Simulation summary

Crystal & Space group & Case & Theory & Remark & Result \\
\hline
non-crystalline ZrSiO$_4$ & - & one Ne atom, at one cell's bottleneck, in a ring of 3 Zr, 2 Si and 5 O atoms, centred 1.99 Å from the nearest atom of the undisturbed glass, closest contact Ne to O 2.25 Å & transition-state theory on r²SCAN+rVV10 & not checked against measurements; a learned potential made the glass; uncertain by an order of magnitude or more; a real film may be far more permeable & log10(P in mol/m/s/Pa) for the given cell, dilute-gas regime, 25 °C -40.9; log10(P in mol/m/s/Pa) for the given cell, dilute-gas regime, 200 °C -30.9; log10(P in mol/m/s/Pa) for the given cell, dilute-gas regime, 400 °C -25.8; log10(P in mol/m/s/Pa) for the given cell, dilute-gas regime, 900 °C -20.6 \\
hexagonal La2O3 & P-3m1 & Ni on La's site, charge 0, spin 3/2, about C3v symmetry & r²SCAN on HSE06 geometries & - & total net spin on lanthanum atoms 0.03 electrons; total net spin on nickel atoms 1.96 electrons; total net spin on oxygen atoms 1.01 electrons \\
wurtzite GaN & P6$_3$mc & beryllium–calcium defect pair (BeGa–CaGa), lowest-energy configuration for each charge state & HSE06 & the pair may not be bound; not checked against measurements & charge-state -2 relaxation volume, Fermi level pinned to the valence band edge 4.7 Å3; V$_{rel}$ (q = -2, E$_F$ = CBM) -7.5 Å3; biaxial strain coefficient of the formation energy ((001) plane, tensile strain positive) in charge state -2, Fermi energy at the valence-band maximum -93 meV/%; minimum ∂E$_{form}$/∂ε over orientations, uniaxial tension along [100] with lateral relaxation, charge state -2, Fermi level at E$_v$ -37 meV/%; max ∂E$_{form}$/∂ε for [100] uniaxial stress, tension positive, maximum taken over orientations, charge state q = -2, ε$_F$ = VBM -20 meV/% \\
In-Ga-Zn oxide (amorphous, 5:1:6 metal atomic ratio) & - & O atom (bonded to 1 In and 2 Zn; to 2 In and 2 Zn without the defect; 2.69 Å from the defect) at an O vacancy (charge +2; the missing O was bonded to 4 Zn; nearest metals Zn at 2.0 Å, Zn at 2.1 Å, Zn at 2.1 Å, Zn at 2.3 Å and Ga at 3.3 Å) & LAK on r²SCAN geometries & such values missed their lab check; a learned potential made the glass & ¹⁷O C_Q -4.86 MHz \\
N_O near the Al$_2$SiO$_5$/GaN(0001) interface & - & 0.8 Å into amorphous Al$_2$SiO$_5$ from interface 1, Ga face (0001) of GaN against Al$_2$SiO$_5$, site bonded to 2 Al + 1 Ga & TASK & one site in one model; the same calculation in HSE06 missed its lab check & (0/-1) charge transition level above the VBM of GaN 1.67 eV \\
interstitial H in amorphous Ga-Zn oxide (Ga:Zn = 1:2) & - & 156-atom sample no. 1 & r²SCAN + transition-state theory & a learned potential made the glass; the activation energy is too high, to judge by measurements & log10 of the diffusion prefactor in cm²/s (charge +1, 100 to 400 °C) -1.6 \\
otherwise clean Si(111)-2×2 with adatoms & - & band of the Si-Cl stretch of Cl bonded to Si (mixed with the motion of the slab's own bonds; one mode per cell) at the reacting site before the step Cl* + H* → HCl(g) (at an adatom and the nearest rest atom (Si-Cl and Ge-H)), in-plane cell area of 1.5 nm² & PBEsol & not checked against measurements & surface-normal component of the infrared intensity per cell 80 km/mol \\
the third transition state in the aqueous cleavage of the Si-Ge bond of Si(OH)3-Ge(GeH3)3 (a cluster model of SiGe) by HF2⁻ & - & 3 further explicit waters, etchant at 1 mol/L, associative path; at this point: 3 H transfers & ωB97M-V/SMD//B3LYP-D4 & - & intrinsic atomic orbital partial charge on the central silicon atom 1.96 e; IAO-derived partial atomic charge on the Ge being displaced -0.26 e \\
4H-SiC & P6$_3$mc & beryllium dopant on a carbon site (BeC), 4H polytype, charge -1, spin 1/2, on the quasi-cubic site of C, about Cs symmetry, nucleus: Si with 3 C at 1.88 to 1.92 Å and 1 Be at 2.02 Å, 2.02 Å from the atom with the most spin, mean of 2 alike & PBEsol on HSE06 geometries & the isotropic part lacks core polarization & ²⁹Si Fermi contact term -127 MHz; ²⁹Si anisotropic hyperfine parameter b (with A∥ = a + 2b) -25.5 MHz \\
monoclinic HfO$_2$ & P2$_1$/c & fluorine–scandium defect pair (FO–ScHf), charge -1, spin 1/2, on the O site with 3 Hf at a mean 2.08 Å, about C1 symmetry, nucleus: Hf with 7 O at 2.05 to 2.24 Å, 3.39 Å from the atom with the most spin & DD-PBE0 on HSE06 geometries & - & Voronoi spin population of the atom 0.030 electrons \\
Ta & P4$_2$/mnm & migration of the nickel interstitial & RPBE on r²SCAN geometries & not checked against measurements; a lower path may be missing; activation energies built on it missed their lab check & migration barrier E$_m$ (∥ [001]) 0.97 eV; upper bound on the migration barrier for three-dimensional diffusion 1.01 eV \\
free-standing (111) slab of polar orthorhombic (Pca21) Hf$_{0.5}$Zr$_{0.5}$O$_2$ with 10 cation layers & - & polar c axis, layer-by-layer Hf/Zr ordering, no adsorbates & r²SCAN+rVV10 & not checked against measurements & cation layer 7 effective coordination number (layers numbered from the +P face) 6.6; cation layer 8 effective coordination number (layers numbered from the +P face) 6.6; cation layer 9 effective coordination number (layers numbered from the +P face) 6.6; cation layer 10 effective coordination number (layers numbered from the +P face) 5.6 \\